DFT results

substitutional Mg at the Σ5(210)[001] symmetric tilt grain boundary in fcc Cu, GB coverage of one Mg atom per 0.14 nm², uniaxial strain along the GB normal at 0 K with no lateral strain, 30-site bicrystal supercell, shortest dimension 3.6 Å, 12 Å between GBs, zero strain at the solute-free bicrystal length, positive in tension by DFT-PBEsol (remark: not fully relaxed) => normal stress under 24% tensile strain 8.5 GPa